Compound & Symmetry & System & Theory & Result \\
\hline
AgZnSiTe$_3$ & P2$_1$/c & - & r2SCAN & modulus of rigidity 12 GPa; E 32 GPa \\
MgTe$_2$ & Pbca & temperature: 600, bands: hse06, carriers: holes, doping: 19 & derived from AMSET without the carriers' screening of phonons (r2SCAN's bands fitted to HSE06's, with spin-orbit coupling), and from the phonons' Boltzmann equation (r2SCAN+rVV10) & figure of merit zT at 600 K and optimal hole doping, with κ$_l$ scaled from its 300 K value 0.49 \\
Sn$_2$SbSe & P4/mmm & - & r2SCAN & net magnetic moment μ 0.00 μB per atom \\
HfSn2O4 & P42/mbc & temperature: 900, bands: hse06, carriers: holes, doping: 19 & perturbation theory (r2SCAN) & electronic dielectric constant supplied to AMSET 4.9 \\
AgSi2P3 & Cmc21 & - & r2SCAN & modulus of rigidity 45 GPa; E 115 GPa \\
B$_6$Sb & R-3m & - & Meep, on r2SCAN+rVV10 with the gap of HSE06 & efficiency η of a metalens zone (λ = 633 nm) 80 % \\
Ba$_7$Bi$_3$O$_2$ & I4/mmm & - & r2SCAN+rVV10 & bulk modulus 38 GPa \\
Cu$_3$HfO$_4$ & C2/m & gap: HSE06, wavelength: 193, period: 100, width: 30, height: 150 & Meep, on r2SCAN with the gap of HSE06 & 193 nm extinction ratio as a wire-grid polarizer 25.9 dB; TM transmittance of the wire-grid polarizer at 193 nm 29 % \\
MoO$_3$ & P2$_1$ & temperature: 300 & r2SCAN+U & r2SCAN+U Boltzmann-transport lattice thermal conductivity κ$_l$ along the highest-κ direction at 300 K 4.34 W m-1 K-1; average lattice thermal conductivity of the isotopically pure crystal at 300 K (BTE, r2SCAN+U) 3.61 W m-1 K-1; relative weight of four-phonon processes in the scattering of heat-conducting phonons at 300 K (r2SCAN+U Boltzmann transport) 7.1 %; r2SCAN+U BTE phonon MFP at 50% thermal conductivity accumulation at 300 K 12.3 nm; κ$_{ph}$,a (300 K, r2SCAN+U BTE) 3.13 W m-1 K-1; b-axis lattice thermal conductivity κ$_l$ at T = 300 K from Boltzmann transport theory at the r²SCAN+U level 4.34 W m-1 K-1 \\
BaGe$_4$O$_9$ & P321 & - & Boltzmann equation in the hybrid HSE06 & average phonon linewidth-to-frequency ratio at 300 K from the Boltzmann transport equation with HSE06 1.40 % \\
GaPON$_2$ & Cm & - & HISS & band gap calculated with HISS 5.89 eV; theoretical difference between the lowest direct and fundamental band gaps (E$_{dir}$ − E$_g$) in HISS 0.16 eV \\
YGaAl & P-6m2 & - & r2SCAN & ΔH$_f$ -0.66 eV/atom \\
CsDySb2Te5 & Pnma & - & r2SCAN+rVV10 & lattice thermal conductivity along the most conductive direction at 300 K (BTE, r2SCAN) 1.13 W m-1 K-1 \\
LuPd$_2$Cu$_2$ & Cmmm & - & PBEsol & modulus of rigidity 60 GPa; E 158 GPa \\
CuBe & R-3m & - & PBEsol & ΔH$_f$ -0.08 eV/atom \\
Ba$_{12}$CoHf$_{10}$NbO$_{36}$ & R3m & - & r2SCAN+rVV10 & crystal density 7.99 g/cm^3; formation energy with respect to competing phases 27 meV per atom; cohesive energy of the solid 7.02 eV/atom \\
Mg17Ga12 & I-43m & - & r2SCAN & modulus of rigidity 21 GPa; E 55 GPa \\
AlVS$_4$ & I222 & (310) facet & r2SCAN+rVV10 & surface energy σ 0.15 J/m2 \\
CdZnSiTe2Se2 & C2 & - & r2SCAN & crystal density 5.19 g/cm^3; formation energy with respect to competing phases 51 meV per atom; cohesive energy of the solid 2.90 eV/atom \\
LiIn$_3$Se$_4$ & Pm-3m & - & r2SCAN & net magnetic moment μ 0.00 μB per atom \\
Li$_2$PdSi & P4$_2$/mmc & - & r2SCAN & modulus of rigidity 42 GPa; E 110 GPa \\
BaSrAlTaO6 & F-43m & temperature: 300 & Boltzmann equation in PET-MAD, on a structure that the potential relaxed and DFT didn't & average κ$_L$ at 300 K (MLIP, BTE) 7.85 W m-1 K-1; κ$_L$ along the highest-κ$_L$ direction (BTE, MLIP, 300 K) 7.85 W m-1 K-1; MLIP-BTE phonon thermal conductivity at 300 K, minimised over all directions 7.85 W m-1 K-1; ratio of largest to smallest principal lattice thermal conductivity at 300 K from the phonon Boltzmann equation with a machine-learnt potential 1.00; κ$_L$,avg (300 K, isotopically pure, BTE, MLIP) 7.88 W m-1 K-1; mean frequency-normalised phonon linewidth at 300 K from MLIP-based Boltzmann transport 1.56 % \\
Bi4In8Ga4O21 & Cm & wavelength: 633, thickness: 10 & r2SCAN & CIELAB red–green component -16; b* (yellowness/blueness) -10; CIELAB chroma C*$_{ab}$ 19; fraction of incident solar radiation absorbed by a flat surface 55 %; daylight transmittance at a film thickness of 10 nm 80 %; spectral width of the hyperbolic region 0.65 eV \\
MgNb$_6$O$_{16}$ & P1 & - & r2SCAN & bulk modulus 116 GPa \\